First-principles data

With r2SCAN and HSE06, we obtain for CrAgTeO6 (Cc) (remark: signs depend on the cell's orientation) a d31 of 0.3 pC/N, a d32 of -1.9 pC/N, a d33 of 4.3 pC/N and a d35 of 7.2 pC/N.